Calculated properties

When NbMo2Al12 (Cm) is calculated with WC (remark: doubtful: it includes the strain energy of another functional's geometry), the ΔH_mix relative to MoAl4 (Cm) and NbAl4 (Cm) is 16.15 meV atom⁻¹.